Simulation summary

- HfTiC2 (space group P4/mmm): GGA-PBEsol bulk modulus 255 GPa
- Ti2NiAl3 (space group R-3m): PET-OMat-S (machine-learned potential) bulk modulus 127 GPa
- Re3Ga (space group Fm-3m): PET-OMat-S (machine-learned potential) bulk modulus 286 GPa
- Hg4CdSeTe4 (space group R3m): PET-OMAD-S (machine-learned potential) bulk modulus 42 GPa
- ZnHfO3 (space group R3c): HSE bulk modulus 181 GPa
- Ti2Mo2C3N (space group Cmmm): GGA-PBEsol bulk modulus 302 GPa
- NaLiSe (space group P4_2/mmc): GGA-PBEsol bulk modulus 30 GPa
- SrCo2CuO4 (space group P4/mmm): r²SCAN (remark: doubtful) bulk modulus 92 GPa
- Ti3Zr3Au2 (space group R32): GGA-PBEsol bulk modulus 138 GPa
- Ti3Co2Ni3 (space group P-62m): PET-OMat-S (machine-learned potential) bulk modulus 164 GPa
- La2AsS (space group P4/mmm): PET-OMAD-S (machine-learned potential) bulk modulus 73 GPa
- CrAlF6 (space group R-3): HSE12s bulk modulus 35 GPa